Calculated properties

With r²SCAN, we obtain for tellurium dioxide (#46) a m<sub>e</sub>* of 0.54 mₑ.